Computed values

[r²SCAN] InIr₂La₂ (space group P4/mbm): calculated band-gap energy = 0.0 eV
[r2SCAN+rVV10] IrRhSn₂Ta₂ (space group Pmmn): ΔEf = -0.3 eV atom⁻¹
[r²SCAN] Li₃LuNd₂S₆ (space group P-3m1) (remark: 4f moments left out): net magnetic moment μ = 0.0 μB per atom
[r²SCAN] K₃P₄Ru₄ (space group I4/mmm): net magnetic moment μ = 0.0 μB per atom
[derived from r2SCAN and from the RPA on formation and cohesion (on PBE's orbitals)] CeHN (space group R-3m): RPA correction to the formation energy = 0.12 eV atom⁻¹
[r2SCAN+rVV10] GeH₄ (space group R-3m): ΔEf = 0.3 eV atom⁻¹
[r2SCAN+rVV10] InSnTe (space group R-3m): ΔEf = -0.3 eV atom⁻¹
[GGA-PBE] CaRh2BeB2 (space group Cmmm): ΔEf = -0.4 eV atom⁻¹